Calculated properties

1. La2SiZn (space group Pmc21, orthorhombic): r²SCAN (remark: doubtful) electron-phonon interaction constant lambda 0.902, electron mean free path λ (300 K) 1.380 nm
2. Ba5O8SrZr (space group Immm, orthorhombic): GGA-PBEsol longitudinal wave velocity of the polycrystalline aggregate 5.031 km s⁻¹, vt (polycrystal) 2.801 km s⁻¹, Debye temperature ΘD from the average sound velocity 343.7 K
3. LaBrI2 (space group Cmcm), +3% biaxial strain in the (010) plane: HSE06+D3 theoretical band gap 3.52 eV
4. Al3AsNP (space group P3m1, trigonal), uniaxial strain ε = +2% along [1-100]: GGA-PBEsol average volume per atom 17.7 A^3/atom